First-principles data

With PBE+D3(BJ), we obtain for a sheet of InTe (space group R3m) (2 layers) a cleavage energy E_cl of 0.3 J/m2.